stibnite antimony(III) sulfide, interstitial Ar atom; DD-RSH-CAM (remark: the guest may have taken a host atom's site; this charge state isn't settled); nearest-neighbour Ar–S distance, charge state +2: 3.12 Å